First-principles data

gas-phase reaction Nb(iBu)F4 → NbF4 + iBu | a collision-limit estimate on ωB97M(2)//PBE0-D3(BJ) (remark: not checked against measurements) | log10 k∞ (s⁻¹), upper bound, 200 °C: -5.4 | log10 k∞ (s⁻¹), upper bound, 300 °C: -1.0 | log10 k∞ (s⁻¹), upper bound, 400 °C: 2.1
clean W(110) surface, reaction [C2H5O]* + Hf(NMe2)4 → NMe2* + [C2H5O]Hf(NMe2)3 (Hf(NMe2)4 = tetrakis(dimethylamido)hafnium) at a full inhibitor layer of ethanol (bound by EtOH → C2H5O* + ½ H2; 6.7 per nm²), 1.48 nm² cell | r²SCAN+rVV10 (remark: not checked against measurements; the separated products may be too high) | overall energy change of reaction from isolated reactants to isolated products: 0.94 eV
gaseous InBr3(thf)⁻, doublet, anion of: tribromo(tetrahydrofuran)indium | ωB97X-D3(BJ) | vibrational zero-point energy: 3.304 eV
solid In(hfac)(Me)2, molecular crystal, space group I41/a, 8 formula units per primitive cell, an ordered model of a disordered crystal | PBE0-D4//rev-vdW-DF2 (remark: the same calculation in rev-vdW-DF2 missed its lab check on differences between like compounds; the volume may be wrong, to judge by measurements; a free molecule has an imaginary mode) | electronic sublimation energy (no vibrational corrections): 79.1 kJ mol⁻¹ | ΔH_subl at T = 298 K: 72.8 kJ mol⁻¹ | van der Waals (D4) contribution to the static-lattice sublimation energy: 82.0 kJ mol⁻¹
gaseous VCl2, name: vanadium dichloride | binary-encounter-Bethe (BEB) theory on Hartree-Fock orbitals with an ωB97M-V threshold (remark: not checked against measurements; Hartree-Fock's electronic state may differ from DFT's) | total electron ionization (EI) cross-section maximum: 9.54 Å² | electron energy E_max at peak ionization cross section: 72 eV
Ga₂O₃ (amorphous), O vacancy (charge +1; the missing O was bonded to 3 Ga; nearest metals Ga at 1.7 Å, Ga at 2.5 Å, Ga at 2.6 Å, Ga at 3.6 Å and Ga at 3.6 Å) | r2SCAN (remark: not checked against measurements; a learned potential made the glass; this form is never the stable one in HSE06) | overall ESR hyperfine broadening from In, Ga and H nuclei (standard deviation σ): 175.1 mT | root-mean-square width of the entire electron spin resonance spectrum arising from indium, gallium and hydrogen hyperfine interactions (neglecting the nucleus that broadens it most): 4.9 mT | spin participation ratio (as a fraction of a cell of about 180 atoms): 0.017
delta-tantalum mononitride | HSE06 (remark: not checked against measurements; the lattice has imaginary phonons at 295 K in one or more functionals) | Fermi surface area (both spin channels included): 66.2 Å⁻² | average Fermi velocity: 13.1 ×10⁵ m/s | Fermi-level DOS per atom: 0.337 states/(eV atom)
reaction Ru(CH3C(O)CC(CH3)O)(acac)2* → Ru(acac)2* + CH3C(O)CC(CH3)O* on Ru/Si-terminated CsCl-type RuSi(110), acac: acetylacetonate | harmonic transition-state theory on optB88-vdW//rev-vdW-DF2 (remark: the same calculation in rev-vdW-DF2 missed its lab check on barriers) | log10 of the forward rate constant in s⁻¹ at 200 °C: 8.3 | log10 of the forward rate constant in s⁻¹ at 300 °C: 9.1 | log10 of the forward rate constant in s⁻¹ at 400 °C: 9.7 | log10 of the reverse rate constant in s⁻¹ at 300 °C, per site at unit coverages: 6.4
zinc-blende boron nitride, O_N defect, charge 0, spin 1/2, about Td symmetry, nucleus: B with 4 N at 1.56 to 1.57 Å, 2.56 Å from the atom with the most spin, mean of 12 alike | HSE06 (remark: this charge is never the stable one; may not be the lowest state of this charge; not fully relaxed; the cell is far too small for this state; in a test radical the isotropic part was over 25% off the all-electron value) | ¹¹B isotropic HFCC: 0.36 MHz | ¹¹B anisotropic hyperfine constant b (A∥ = a + 2b): 0.58 MHz
Ru(C₂H₅)(CO)₂/Ru(101̄1) adsorption system | r²SCAN+rVV10//rev-vdW-DF2 (remark: the same calculation in rev-vdW-DF2 missed its lab check; some starts fell apart, so it may be short-lived) | formation energy relative to Ru(s), CH₄(g), H₂O(g) and H₂(g): 2.99 eV
amorphous InGaZnO₄ with one O atom replaced by Cl, mean over sites, Fermi level at the conduction band minimum, against ½Cl2 and ½O2 | HSE06 (remark: a learned potential made the glass; not checked against measurements) | energy required to form the defect in charge state +1: 1.84 eV
Al(N(CH₃)₂)Cp* → Al(N(CH₃)₂)* + Cp* on Al/Rh-terminated RhAl(110) (* = adsorbed) | harmonic transition-state theory on RPBE//rev-vdW-DF2 (remark: no saddle, and the path may rise further) | log10 of the forward rate constant in s⁻¹ at 200 °C: 11.4 | log10 of the forward rate constant in s⁻¹ at 300 °C: 11.5 | log10 of the forward rate constant in s⁻¹ at 400 °C: 11.6 | log10 of the reverse rate constant in s⁻¹ at 300 °C, per site at unit coverages: 8.3
In-Ga-Zn oxide (amorphous, 3:1:2 metal atomic ratio), O atom (bonded to 3 In and 1 Zn at 2.07 to 2.28 Å), defect-free, quenched sample 3 | r2SCAN (remark: such values missed their lab check; a learned potential made the glass) | ¹⁷O C_Q: 4.07 MHz | EFG tensor asymmetry: 0.35
amorphous Si₃N₄ with surface densities of 4.3 NH₂ and 4.3 NH per nm², reaction C11H19O2* + H2 → Hthd + H* at a full inhibitor layer of 2,2,6,6-tetramethyl-3,5-heptanedione (enol) (bound by Hthd + NH2* → C11H19O2* + NH3; 1.7 per nm²), 1.16 nm² cell, gas at 10 Pa | transition-state theory on HSE06-D3(BJ)//r²SCAN+rVV10 (remark: r2SCAN+rVV10 missed its lab check on layers' densities and losses; its edge-sharing tetrahedra may be unusually reactive; one patch of a glass that a learned potential made; the slab has a lower form) | Ea for desorption of the gaseous product (Arrhenius, 250 °C): 0.74 eV | decadic logarithm of the rate constant for release of the gaseous product from the surface in s⁻¹ at 250 °C: 11.2
Si (Fd-3m), in uniaxial strain normal to (100), lateral lattice held | r2SCAN | bond length d of the most stretched Si–Si pair at a tensile strain of 33%: 2.640 Å | bond length d of the most stretched Si–Si pair at a tensile strain of 36%: 2.668 Å
Ir(111) with a quarter monolayer of O adsorbed at fcc hollows in a (2×2) pattern, C atom (in C5H4N; bonded to N and C, and to O of the surface) of reacted pyridine (split into C5H4N (on Ir and O) and H (on Ir)), coverage 0.98 per nm² | r²SCAN ΔSCF on r²SCAN+rVV10 geometries (remark: its lab check passed, but had no case like this; other products may be lower) | C 1s binding energy (referenced to the Fermi level, calibrated to one measured line): 286.35 eV
germanium-I, Tc_Ge defect, at the measured lattice, charge -1 | r2SCAN | Ge Bader charge averaged over 4 atoms located 2.4 Å from the center of the defect: 0.01 e | Ge Bader charge averaged over 12 atoms located 4.0 Å from the center of the defect: -0.01 e
clean Cu(111) surface, reaction [C11H19O2]* + Hf(NMe2)4 → NMe2* + [C11H19O2]Hf(NMe2)3* (Hf(NMe2)4 = tetrakis(dimethylamido)hafnium) at a full inhibitor layer of 2,2,6,6-tetramethyl-3,5-heptanedione (enol) (bound by Hthd → C11H19O2* + ½ H2; 1.3 per nm²), 1.48 nm² cell, gas at 10 Pa | transition-state theory on r²SCAN+rVV10 (remark: not checked against measurements; a product has no bond to the surface, and might desorb; an unconfirmed saddle; with estimated vibrations) | log10 of the backward rate constant (s⁻¹) at 250 °C: 5.7
unsupported (111) nanosheet comprising 5 cationic layers of m-HfO₂ (P21/c), with 1 × (O added as a peroxide) on each face per 49 Å² cell | r²SCAN+rVV10 (remark: not checked against measurements) | layer-averaged cation Bader charge (cation layer 1 from the surface, mean of top and bottom): 2.63 e | layer-averaged cation Bader charge (cation layer 2 from the surface, mean of top and bottom): 2.65 e | layer-averaged cation Bader charge (cation layer 3 from the surface, mean of top and bottom): 2.65 e
α-Al2O3 (R-3c), interstitial F, with the pure elements as reservoirs | HSE06 (remark: a lower state may be missing; not checked against measurements) | E_form (EF at midgap): 1.37 eV | favored charge state for the Fermi level at the gap center: -1 e | formation energy in the +3 charge state with the Fermi level at the valence band maximum: -1.49 eV | formation energy in the +2 charge state with the Fermi level at the valence band maximum: -0.77 eV | formation energy in the +1 charge state with the Fermi level at the valence band maximum: 0.12 eV | formation energy in the -1 charge state with the Fermi level at the valence band maximum: 5.42 eV
amorphous In-Ga-Zn oxide (In:Ga:Zn = 1:1:4), O atom (bonded to 1 Ga and 3 Zn at 1.92 to 2.24 Å), defect-free, quenched sample 1 | LAK on r²SCAN geometries (remark: such values missed their lab check; a learned potential made the glass) | ¹⁷O C_Q: 1.72 MHz
zinc-blende Si₀.₅Ge₀.₅, v_Si–C_Si center, an ordered alloy, net spin 0 μB at charge 0 and 1 μB at charge -1 | DD-r²SCAN (remark: the same atoms are lower as another defect; the spin is unsure) | ΔQ (0/-1): 4.37 amu^½ Å | maximum displacement of any atom between the q = 0 and q = -1 geometries: 0.20 Å
gaseous Cu2(C8H17N2O)2 (C8H17N2O has SMILES COC(=NC(C)C)[N-]C(C)C), from the crystal with space group P-1, 4 formula units per primitive cell | rev-vdW-DF2 | total dipole moment μ_tot: 1.07 D | average Cu-N bond distance: 1.871 Å | mean bridged Cu-Cu distance: 2.445 Å
HfIrSn (P6̄2m), r2SCAN structure | r²SCAN + spin-orbit coupling | ballistic-limit conductance per cross-sectional area, current crossing the (0001) plane: 0.384 ×10¹⁵ S/m² | ballistic-limit conductance per cross-sectional area, current crossing the (101̄0) plane: 0.0465 ×10¹⁵ S/m² | ballistic-limit conductance per cross-sectional area, current crossing the (112̄0) plane: 0.0460 ×10¹⁵ S/m² | ballistic-limit conductance per cross-sectional area, current crossing the (101̄1) plane: 0.333 ×10¹⁵ S/m²